Computed values

Crystal & Space group & System & Theory & Remark & Result & experiment \\
\hline
Rb$_2$K$_2$BeAsP & R3m, no. 160 & uniaxial strain ∥ [11-20]: -3%, transverse dimensions constant & mTASK & - & calculated lowest direct bandgap 3.871 eV & - \\
Ga$_6$BAs$_7$ & R3m, no. 160 & - & DFT-r2SCAN & without LO-TO splitting & highest Γ-point phonon frequency 634 cm⁻¹ & - \\
InGa$_5$P$_3$Sb$_3$ & P3m1, no. 156 & in the unit cell of InGa$_5$P$_3$As$_3$ & HISS & - & calculated E$_{gap}$ 0.00 eV & - \\
yttrium indium zirconium telluride (Y$_3$In$_3$ZrTe$_8$) & R-3m, no. 166 & - & PET-OMAD-S (machine-learned potential) & without LO-TO splitting & highest Γ-point phonon frequency 195 cm⁻¹ & - \\
La-Au-Zn-Sn compound LaAuZn$_2$Sn & I4mm, no. 107 & in the unit cell of SrAuZn$_2$Sn & DFT-PBEsol & - & electron-phonon resistivity at 300 K 32.2 μΩ-cm & - \\
Pt3Al & Pm-3m & +1.6% biaxial strain in the (110) plane & r2SCAN+SOC & - & cell volume per atom 15.0 Å^3/atom & - \\
Ag-In compound AgIn & P4/nmm, no. 129 & - & DFT-PBEsol & - & ρ × λ parallel to the c axis 9.678 10⁻¹⁶ Ω m² & - \\
α-Sr$_2$VO$_4$ & - & (001) in-plane biaxial strain of +3%, no out-of-plane cell relaxation & DFT-PBEsol & - & magnetic moment 0.12 Bohr magnetons per atom & - \\
PdNO$_2$F$_6$ & Cmmm, no. 65 & under 1.5 GPa pressure & DFT-r2SCAN & - & DOS within ~0.2 eV of E$_F$ 0.504 states/eV per atom; spin polarization near the Fermi level -92.14 %; largest atomic spin magnetic moment 0.375 μ_B & - \\
gallium niobium oxide (GaNbO$_4$) & I-4m2, no. 119 & in the unit cell of AlNbO$_4$ & DFT (LDA) & - & calculated E$_{gap}$ 1.71 eV & - \\
Zr-Pt-Ga compound ZrPtGa & P6$_3$/mmc, no. 194 & - & DFT-HSE06 & - & DOS within ~0.2 eV of E$_F$ 0.450 states/eV per atom; arithmetic mean of the Voigt and Reuss shear moduli 63.81 GPa; polycrystalline Young's modulus (Hill) 168.8 GPa; second-order elastic constant C$_{11}$ 314.2 GPa; second-order elastic constant C$_{12}$ 129.8 GPa; second-order elastic constant C$_{13}$ 115.2 GPa & - \\
CrN2 & P63/mmc & - & PET-OMat-S (machine-learned potential) & - & ΔE$_f$ -0.39 eV atom⁻¹ & - \\
Ba6NaCd2In3 & Immm & +2% biaxial strain in the (010) plane & WC & - & DOS within ~0.4 eV of E$_F$ 0.851 states/eV per atom & - \\
calcium gold boride (CaAu$_3$B) & P4mm, no. 99 & - & r2SCAN+rVV10 & - & DOS within ~0.2 eV of E$_F$ 0.237 states/eV per atom & - \\
ZrS2 & Pbca & - & DFT-r2SCAN & - & ε$_s$ 24.1 & ZrS2 (CdI2 type, P-3m1): static permittivity 34.5 (in the basal plane, 298 K, infrared reflectance) \\
Sn$_2$Ge$_3$S$_2$Se$_3$ & R3m, no. 160 & under 0.5 GPa pressure & DFT-PBEsol & - & lattice parameter a 3.950 Å; c 49.46 Å; ρ 5.638 g/cm^3; mean nearest-neighbor separation 2.725 Å & - \\